Computed values

| compound | space group | system | method | calculated band gap [eV] | lab value |
|---|---|---|---|---|---|
| V5Se2S2 | C2/m | (001) surface, 12.9 Å film | HSE06 | 0.0 | - |
| ScNiAl4 | P21/m | (110) surface, 7.6 Å film | HSE06 | 0.0 | - |
| yttrium lutetium sulfide (YLuS3) | Cmcm | (110)-oriented surface, 10.7 Å slab | r2SCAN+rVV10 | 1.1 | - |
| barium zinc aluminum silicide (BaZnAlSi2) | I-4m2 | - | HSE06 | 0.0 | - |
| KV2Cl6 | P-31m | - | r2SCAN | 0.0 | - |
| intermetallic V6Mo2Mn | C2/m | (010)-oriented surface, 8.5 Å slab | HSE06 | 0.0 | - |
| iron silicide (FeSi2) | P4/mmm | (110)-oriented surface, 11.4 Å slab | HISS | 0.0 | bulk FeSi2 (orthorhombic β, Cmce): band gap 0.85 eV (298 K, direct) |
| Y3AsS2 | P-3m1 | (10-10)-oriented surface, 3.4 Å slab | SOGGA | 0.0 | - |